wurtzite GaN (P6_3mc), iron-lithium pair (Fe_Ga–Li_i), lowest-energy structure taken separately for each charge by HSE06 (remark: not checked against measurements) => ε(+1/0) − E_VBM at ΔV/V = -1.5% (hydrostatic) 2.011 eV, ε(+1/0) − E_VBM at ΔV/V = +1.5% (hydrostatic) 1.960 eV, (+1/0) charge transition level above the VBM at -2% biaxial strain in the (001) plane 1.937 eV, (+1/0) charge transition level above the VBM at +2% biaxial strain in the (001) plane 1.877 eV, (+1/0) charge transition level above the VBM at -1% strain under uniaxial stress along [100], most favorable defect orientation 1.937 eV, (+1/0) charge transition level above the VBM at +1% strain under uniaxial stress along [100], most favorable defect orientation 1.943 eV